Compound & Symmetry & Case & Theory & Remark & Result & measured \\
\hline
In₂ZrF₆ & C2/m, No. 12 & ε = +2% along [100], all other strain components zero & GGA-PBEsol & - & energy relative to the unstrained cell 0.691 meV/atom; uniaxial stress, positive in tension 0.552 GPa & - \\
YRhInAl₄ & P4/mmm, No. 123 & - & r2SCAN meta-GGA & - & lattice constant a 4.346 Å; lattice constant c 6.977 Å; density 5.224 g/cm³; mean distance to the nearest neighbour 2.693 Å & - \\
Al₂Ga₃N₄P & Imm2, No. 44 & - & r2SCAN meta-GGA & - & volume 12.5 Å³/atom & - \\
NaYSeTe & I2₁2₁2₁, No. 24 & ε_biax = +1.6% in the (001) plane & PET-MAD-S 1.6 (machine-learned potential) & - & energy relative to the unstrained cell 3.268 meV/atom; mean in-plane stress, positive in tension 1.000 GPa & - \\
Ga₂SeTe₂ & Imm2, No. 44 & - & GGA-PBEsol & without LO-TO splitting & highest zone-center phonon 260 cm-1 & - \\
pyrite-type SiO2 & Pa-3 & at 3 GPa & HSE06 hybrid DFT & - & calculated band gap 6.79 eV & SiO2 (quartz, P3121) at ambient pressure: band gap 9.0 eV (approximate) \\
Ni₂CuIn & P4/mmm, No. 123 & - & r²SCAN+rVV10 & - & density of states within about 0.4 eV of the Fermi level 0.456 states/eV per atom & - \\
Li₂BaBiP & I4mm, No. 107 & - & GGA-PBEsol & - & density of states within about 0.2 eV of the Fermi level 0.191 states/eV per atom & - \\